Computed values

substitutional Te on the Ge site at the GaAs/Ge(001) interface, 1.55·10¹⁴ at./cm² by DFT-HSE06 => total energy with the impurity replacing Ge in the interior of Ge minus that with it at the main interface site 0.29 eV, energy at the substitutional site in the second Ge atomic layer relative to the main interface site 0.00 eV
germanium replacing silicon at the interface between TiSi(111) and Si(001), 1.12·10¹⁴ at./cm² by DFT-r2SCAN (remark: an idealized interface; this method failed its lab check) => total energy with the impurity replacing Si in the interior of Si minus that with it at the main interface site 0.12 eV, E(Si site, 7th Si atomic layer) − E(main interface site) 0.10 eV, substitutional impurity energy in the third atomic plane of silicon, referenced to the principal interface site 0.07 eV, energy at the substitutional site in the second Si atomic layer relative to the main interface site 0.05 eV, energy on the substitutional site in the first atomic layer of Si relative to the main interface site 0.00 eV, E(Si site, bulk TiSi) − E(main interface site) 0.45 eV
O_i at the ScSi(010)/Si(001) interface, 1.69·10¹⁴ at./cm² by DFT-r2SCAN (remark: an idealized interface; this method failed its lab check) => relative energy of an interstitial in bulk silicon (main interface site as zero) 1.24 eV, energy difference, interfacial interstitial minus principal interface site 0.00 eV, energy of an interstitial in bulk ScSi relative to the main interface site 0.05 eV
interfacial carbon impurity on silicon lattice sites, CoSi2(001) on Si(001), with half a monolayer of cobalt, 1.69·10¹⁴ at./cm² by DFT-HSE06 (remark: another sort of site lies lower; the contact is strongly strained; a lone dopant may differ; an idealized interface; the same calculation in r2SCAN failed its lab check) => total energy with the impurity replacing Si in the interior of Si minus that with it at the main interface site 0.16 eV, substitutional impurity energy in the third atomic plane of silicon, referenced to the principal interface site 0.10 eV, energy at the substitutional site in the second Si atomic layer relative to the main interface site 0.00 eV, energy difference, interfacial interstitial minus principal interface site -0.15 eV, E(Si site, bulk CoSi2) − E(main interface site) 2.46 eV
Se_Si at the C49-TiSi2(131)/Si(111) interface, 1.3·10¹⁴ at./cm² by DFT-r2SCAN (remark: a nearly equal site gives another shift; an idealized interface; this method failed its lab check) => total energy with the impurity replacing Si in the interior of Si minus that with it at the main interface site 2.02 eV, energy change on moving the solute from the main interface site to a substitutional site in the 6th Si atomic layer 1.82 eV, substitutional impurity energy in the third atomic plane of silicon, referenced to the principal interface site 0.66 eV, energy on the substitutional site in the first atomic layer of Si relative to the main interface site 0.00 eV, E(X_Si, first atomic layer of C49-TiSi2) − E(X, main interface site) 0.07 eV, relative substitution energy, Si site, C49-TiSi2 bulk, vs. main interface site 1.76 eV
Sn in place of Ge or Si at the interface of SiO2 on Si0.5Ge0.5(001), 1.62×10¹⁴ per cm² by DFT-HSE06 (remark: energies inside the oxide are probably several eV too high; an idealized interface; this method failed its lab check) => E(Si site, bulk Si0.5Ge0.5) − E(main interface site) 0.12 eV, solute energy measured from the principal interface site (substitutional for Ge, third Si0.5Ge0.5 atomic plane) 0.00 eV, solute energy measured from the principal interface site (substitutional for Si, third Si0.5Ge0.5 atomic plane) -0.01 eV, E(Si site, bulk SiO2) − E(main interface site) 4.57 eV
W_Ni at the NiSi(100)/Si(111) interface, 1.3·10¹⁴ at./cm² by DFT-HSE06 (remark: the contact is strongly strained; an idealized interface; the same calculation in r2SCAN failed its lab check) => site energy w.r.t. the main interface site (substituting for Ni, 4th NiSi atomic layer) 0.00 eV, E(Ni site, bulk NiSi) − E(main interface site) 0.84 eV
Ge in place of Ga at the interface of Pt(001) on GaN(0001), 1.42×10¹⁴ per cm² by DFT-HSE06 (remark: a lone dopant may differ; an idealized interface; the same calculation in r2SCAN failed its lab check on Si and Ge) => E(Ga site, bulk GaN) − E(main interface site) 1.82 eV, solute energy measured from the principal interface site (substitutional for Ga, third GaN atomic plane) 0.38 eV, energy with respect to the main interfacial site when replacing gallium in the first atomic layer of GaN 0.00 eV
substitutional C on the Ge site at the GaAs/Ge(001) interface, 1.55·10¹⁴ at./cm² by DFT-r2SCAN => total energy with the impurity replacing Ge in the interior of Ge minus that with it at the main interface site 0.33 eV, E(Ge site, 7th Ge atomic layer) − E(main interface site) 0.33 eV, substitutional impurity energy in the third atomic plane of germanium, referenced to the principal interface site 0.37 eV, energy at the substitutional site in the second Ge atomic layer relative to the main interface site 0.00 eV, energy on the substitutional site in the first atomic layer of Ge relative to the main interface site 0.86 eV
S in place of Ge or Si at the interface of CoSi2(001) on Si0.5Ge0.5(001), 1.62×10¹⁴ per cm² by DFT-HSE06 (remark: another sort of site lies lower; a nearly equal site gives another shift; the contact is strongly strained; a lone dopant may differ; an idealized interface; the same calculation in r2SCAN failed its lab check) => E(Ge site, bulk Si0.5Ge0.5) − E(main interface site) 1.68 eV, solute energy measured from the principal interface site (substitutional for Si, third Si0.5Ge0.5 atomic plane) 1.21 eV, energy with respect to the main interfacial site when replacing silicon in the first atomic layer of CoSi2 0.00 eV, E(Si site, bulk CoSi2) − E(main interface site) 0.69 eV
C in place of Ge at the interface of TiGe2(010) on Ge(001), 1.24×10¹⁴ per cm² by DFT-r2SCAN (remark: another sort of site lies lower; the contact is strongly strained; an idealized interface; this method failed its lab check) => total energy with the impurity replacing Ge in the interior of Ge minus that with it at the main interface site 1.73 eV, E(Ge site, 7th Ge atomic layer) − E(main interface site) 1.68 eV, substitutional impurity energy in the third atomic plane of germanium, referenced to the principal interface site 1.07 eV, energy on the substitutional site in the first atomic layer of Ge relative to the main interface site 1.40 eV, energy with respect to the main interfacial site when replacing germanium in the first atomic layer of TiGe2 0.00 eV, dopant energy on the Ge lattice site in the second TiGe2 atomic layer from the interface, relative to the primary interface site 0.64 eV
gold contact on InP, Au(001)/InP(001), with sulfur on the phosphorus site at the interface, 1.43·10¹⁴ at./cm² by DFT-HSE06 (remark: a lone dopant may differ; an idealized interface; the same calculation in r2SCAN failed its lab check on Si and Ge) => E(P site, bulk InP) − E(main interface site) 0.82 eV, site energy w.r.t. the main interface site (substituting for P, 4th InP atomic layer) 0.29 eV, dopant energy on the P lattice site in the second InP atomic layer from the interface, relative to the primary interface site 0.00 eV
Ge→S substitution at the NiGe(001)/Ge(001) junction interface, 1.03·10¹⁴ at./cm² by DFT-HSE06 (remark: the contact is strongly strained; an idealized interface; the same calculation in r2SCAN failed its lab check) => total energy with the impurity replacing Ge in the interior of Ge minus that with it at the main interface site 2.18 eV, substitutional impurity energy in the third atomic plane of germanium, referenced to the principal interface site 0.61 eV, energy difference, interfacial interstitial minus principal interface site -0.07 eV, energy of the dopant on an interfacial Ge site with respect to the main interface site 0.03 eV, dopant energy on the Ge lattice site in the second NiGe atomic layer from the interface, relative to the primary interface site 0.00 eV, E(Ge site, bulk NiGe) − E(main interface site) 1.05 eV
C_Si substitutional defect at the Si(001)-SiO2 interface, rough-interface model, 1.69·10¹⁴ at./cm² by DFT-HSE06 (remark: energies inside the oxide are probably several eV too high; a lone dopant may differ; an idealized interface; this method failed its lab check) => total energy with the impurity replacing Si in the interior of Si minus that with it at the main interface site 0.80 eV, energy at the substitutional site in the second Si atomic layer relative to the main interface site 0.00 eV, E(Si site, bulk SiO2) − E(main interface site) 6.04 eV
Si→In substitution at the CoSi(001)/Si(001) junction interface, 1.35·10¹⁴ at./cm² by DFT-r2SCAN (remark: the contact is strongly strained; an idealized interface; this method failed its lab check) => total energy with the impurity replacing Si in the interior of Si minus that with it at the main interface site 1.57 eV, energy change on moving the solute from the main interface site to a substitutional site in the 6th Si atomic layer 1.43 eV, substitutional impurity energy in the third atomic plane of silicon, referenced to the principal interface site 0.99 eV, energy at the substitutional site in the second Si atomic layer relative to the main interface site 0.00 eV, energy on the substitutional site in the first atomic layer of Si relative to the main interface site 0.36 eV, E(Si site, bulk CoSi) − E(main interface site) 3.13 eV
arsenic replacing silicon at the interface between MoSi2(110) and Si(001), 1.12·10¹⁴ at./cm² by DFT-HSE06 (remark: an idealized interface; the same calculation in r2SCAN failed its lab check) => total energy with the impurity replacing Si in the interior of Si minus that with it at the main interface site 1.01 eV, substitutional impurity energy in the third atomic plane of silicon, referenced to the principal interface site 0.00 eV, E(Si site, bulk MoSi2) − E(main interface site) 1.48 eV
Si→As substitution at the PtSi(001)/Si(001) junction interface, 0.84·10¹⁴ at./cm² by DFT-r2SCAN (remark: a nearly equal site gives another shift; an idealized interface; this method failed its lab check) => total energy with the impurity replacing Si in the interior of Si minus that with it at the main interface site 0.82 eV, E(Si site, 7th Si atomic layer) − E(main interface site) 0.61 eV, substitutional impurity energy in the third atomic plane of silicon, referenced to the principal interface site 0.21 eV, energy at the substitutional site in the second Si atomic layer relative to the main interface site 0.01 eV, energy on the substitutional site in the first atomic layer of Si relative to the main interface site 0.00 eV, E(Si site, bulk PtSi) − E(main interface site) 1.74 eV
NiSi(001)/Si(001) junction with Ti replacing Ni at the interface, 1.12·10¹⁴ at./cm² by DFT-HSE06 (remark: the contact is strongly strained; an idealized interface; the same calculation in r2SCAN failed its lab check) => solute energy measured from the principal interface site (substitutional for Ni, third NiSi atomic plane) 0.00 eV, E(Ni site, bulk NiSi) − E(main interface site) 1.88 eV
Co_W at the WSi2(110)/Si(001) interface, 1.12·10¹⁴ at./cm² by DFT-HSE06 (remark: another sort of site lies lower; an idealized interface; the same calculation in r2SCAN failed its lab check) => energy difference, interfacial interstitial minus principal interface site -0.36 eV, dopant energy on the W lattice site in the second WSi2 atomic layer from the interface, relative to the primary interface site 0.00 eV
phosphorus replacing silicon at the interface between NiSi(100) and Si(111), 1.3·10¹⁴ at./cm² by DFT-r2SCAN (remark: the contact is strongly strained; an idealized interface; this method failed its lab check) => total energy with the impurity replacing Si in the interior of Si minus that with it at the main interface site 0.70 eV, energy change on moving the solute from the main interface site to a substitutional site in the 6th Si atomic layer 0.58 eV, substitutional impurity energy in the third atomic plane of silicon, referenced to the principal interface site 0.29 eV, energy on the substitutional site in the first atomic layer of Si relative to the main interface site 0.00 eV, dopant energy on the Si lattice site in the second NiSi atomic layer from the interface, relative to the primary interface site 0.35 eV, E(Si site, bulk NiSi) − E(main interface site) 0.50 eV
Ga in place of Si at the interface of NiSi2(001) on Si(001), 1.69×10¹⁴ per cm² by DFT-HSE06 (remark: an idealized interface; the same calculation in r2SCAN failed its lab check) => total energy with the impurity replacing Si in the interior of Si minus that with it at the main interface site 1.15 eV, substitutional impurity energy in the third atomic plane of silicon, referenced to the principal interface site 0.40 eV, dopant energy on the Si lattice site in the second NiSi2 atomic layer from the interface, relative to the primary interface site 0.00 eV, E(Si site, bulk NiSi2) − E(main interface site) -0.19 eV
Sc_Ti at the TiSi(111)/Si(001) interface, 1.12·10¹⁴ at./cm² by DFT-HSE06 (remark: an idealized interface; the same calculation in r2SCAN failed its lab check) => dopant energy on the Ti lattice site in the second TiSi atomic layer from the interface, relative to the primary interface site 0.00 eV, E(Ti site, bulk TiSi) − E(main interface site) 0.74 eV
Cu as an interstitial at the interface of InAs on GaSb(001), 1.33×10¹⁴ per cm² by DFT-HSE06 => energy of an interstitial in bulk GaSb relative to the main interface site 0.14 eV, energy difference, interfacial interstitial minus principal interface site 0.00 eV, energy of an interstitial in bulk InAs relative to the main interface site 0.00 eV
substitutional B impurity (Al or Ga site) at the Al0.5Ga0.5As/GaAs(001) interface, 1.56·10¹⁴ at./cm² by DFT-r2SCAN => E(Ga site, bulk Al0.5Ga0.5As) − E(main interface site) 0.11 eV, E(Al site, bulk Al0.5Ga0.5As) − E(main interface site) 0.06 eV